Simulation summary

Ni$_{2}$CuIn$_{2}$ [No. 156] / r²SCAN+rVV10 / density of electronic states g(E) within roughly 0.2 eV on either side of the Fermi level: 0.557 states/eV per atom